Simulation summary

## B5P3AsSb (R3m, No. 160), Si_P (site 3 of 3), 1/12 substitution
r2SCAN+D3(BJ)-ATM+SOC results
theoretical largest eigenvalue gap in the neighborhood of the Fermi level: 0.565 eV
theoretical E_LUMO − E_HOMO: 0.000 eV

## YbRu2P2 (I4/mmm, No. 139), neutral P_Ru, supercell size: 25 atoms
PBEsol results
electronic density of states near the Fermi level (within about 0.4 eV): 1.873 states/eV per atom

## Sr2Ni2Sn2N (C2/m, No. 12), (010)-oriented surface, 4.2 Å slab
r2SCAN+rVV10 results
work function Φ: 3.08 eV

## ScCrO4 (Cmcm, No. 63), Mn_Cr, 1/6 substitution
HSE12s results
total spin magnetic moment of the cell: 7 μB
maximum site-projected spin moment: 1.758 μB

## aluminum diboride (P6/mmm, No. 191), F_B, 1/36 substitution
HSE06 results
electronic density of states near the Fermi level (within about 0.4 eV): 0.099 states/eV per atom

## Pd3Cu (Pm-3m, No. 221)
PBEsol results
B_0: 196 GPa

## Zr6RhSn (Pm-3, No. 200), neutral Vac_Rh, 32-atom host supercell, chemical potentials taken from the elemental phases
r2SCAN+SOC results
defect formation enthalpy ΔH_f: 3.81 eV

## ordered GaP0.8Sb0.2 (Cm, No. 8), neutral Sb_Ga (site 4 of 5), 30-atom host supercell, chemical potentials taken from the elemental phases
LDA results
remark: doubtful: it includes the strain energy of another functional's geometry
defect formation enthalpy ΔH_f: 2.43 eV

## C15 NbCr2 (Fd-3m, No. 227), Ge_Cr, 1/16 substitution
BLYP results
remark: doubtful: it includes the strain energy of another functional's geometry
substitutional energy: -0.51 eV

## LiMnPO5 (P-1), Ge substituting for P, 1 in 4
PBEsol results
theoretical E_LUMO − E_HOMO: 0.041 eV

## K2VCl3F (Immm, No. 71), (010)-oriented surface, 7.3 Å slab
r2SCAN results
remark: not the ground state
maximum site-projected spin moment: 2.399 μB

## Sc2Rh4ZnGa (P4/mmm), neutral Zn-on-Rh antisite, 32-atom cell, from the pure elements
r2SCAN results
defect formation enthalpy ΔH_f: 1.36 eV

## Ti5Nb3C2N6 (Pm, No. 6)
PBEsol results
electronic density of states near the Fermi level (within about 0.4 eV): 0.391 states/eV per atom

## ordered Cs0.5Rb0.5S (Imm2, No. 44)
PET-MAD-S 1.6 (machine-learned potential) results
arithmetic mean of the Voigt and Reuss shear moduli: 5.25 GPa
VRH-averaged elastic modulus E: 14.08 GPa
Voigt-Reuss-Hill Poisson ratio ν_VRH: 0.342

## Pt5S2Se3Te5 (P3m1), P substituting for Te (site 4 of 5), 1 in 15
rVV10 results
substitutional energy: 0.30 eV

## ordered InP0.25As0.75 (Pmn2_1, No. 31), neutral Vac_As (site 1 of 3), 32-atom host supercell, chemical potentials taken from the elemental phases
LDA results
remark: doubtful: it includes the strain energy of another functional's geometry
defect formation enthalpy ΔH_f: 2.47 eV

## BaGaSnH (P3m1, No. 156), (11-20)-oriented surface, 11.3 Å slab
r2SCAN results
vertical distance between the film's topmost and bottommost nuclei: 11.28 angstrom
minimum distance between any two atoms: 1.623 angstrom

## HfIrAl2 (Cmcm, No. 63)
PBEsol results
lowest zone-center optical phonon frequency (negative if imaginary): 80.00 cm-1

## Co2NiGa (P4/mmm, No. 123)
PBEsol+DMFT results
theoretical band gap: 0.00 eV

## Cs3H2F (I4/mmm, No. 139), (110)-oriented surface, 9.2 Å slab
WC results
E_vac − E_VBM: 2.80 eV

## TiMoN2 (P-3m1, No. 164)
r2SCAN results
a-axis length: 2.863 angstrom
unit-cell edge length c: 5.542 angstrom
density: 7.253 g cm⁻³
average nearest-neighbor distance: 2.138 angstrom
minimum distance between any two atoms: 2.118 angstrom

## Al2PAs (I-42d), (110) surface, 9.8 Å film
LDA results
E_vac − E_VBM: 5.69 eV

## K2TeIBr3 (Fmm2)
HSE06 results
volume per atom: 39.7 Å³/atom

## BaLaTe2 (R3m, No. 160), neutral Ba_i, 28-atom host supercell, chemical potentials taken from the elemental phases
rMS-RPBEl results
remark: doubtful: it includes the strain energy of another functional's geometry
defect formation enthalpy ΔH_f: 2.16 eV